DFT results

r2SCAN-D4/SMD//B3LYP-D4 with no outer waters and a literature proton hydration energy predicts that the ionization equilibrium [MoO2Cl2(OH)(H2O)]⁻ ⇌ H⁺ + [MoO3Cl2(H2O)]²⁻ in water (remark: the same calculation in ωB97M-V/SMD missed its lab check; the method's mean absolute error on like measurements is 4.0 log units) has an acidity constant pK_a at 25 °C of 6.6. r²SCAN gives an O atom (neighbours Zn at 2.04 Å (which has 4 O), In at 2.15 Å (5 O), In at 2.18 Å (5 O), In at 2.18 Å (3 O); 2.98 Å from the defect) at an O vacancy holding one H (charge 0; as H on metal; the missing O was bonded to 3 In; nearest metals In at 2.1 Å, In at 2.1 Å, In at 2.2 Å, Zn at 2.9 Å and Ga at 3.5 Å) in a-InGaZnO4 cooled at a rate of 3 × 10¹² K/s (remark: not checked against measurements; a learned potential made the glass; it may ionize in a larger cell; this form is never the stable one in HSE06) a ¹⁷O isotropic hyperfine coupling constant of -75.1 MHz, a smallest-magnitude ¹⁷O A-tensor principal component of -66.6 MHz, a principal value of A(¹⁷O) with the second-largest magnitude of -67.4 MHz and a largest-magnitude principal value of the ¹⁷O hyperfine tensor of -91.3 MHz. r2SCAN+rVV10//rev-vdW-DF2 gives the reaction Ti(CH3CH(CH3)O)2* → Ti(CH3CH(CH3)O)* + CH3CH(CH3)O* on Al-terminated γ-TiAl(110) (remark: the same calculation in rev-vdW-DF2 missed its lab check; the energy of spin polarization is rev-vdW-DF2's; the slab's lower magnetic state isn't used) an activation energy from the adsorbed reactant of 1.44 eV. r2SCAN+rVV10 predicts that methoxo(methyl)bis(methylcyclopentadienyl)hafnium adsorbed on a full inhibitor layer of trimethoxy(propyl)silane (bound by Si(nPr)(OMe)3 → SiC6H15O3* + ½ H2; 1.9 per nm²), less one molecule per cell, on clean (0001) surface of ruthenium (1.57 nm² supercell) has a shortest distance from the molecule's C to the surface's Ru of 2.25 Å, a precursor Hf height above the top non-hydrogen atom of the undisturbed layer of -0.8 Å and a Bader charge of the adsorbate of -0.22 e.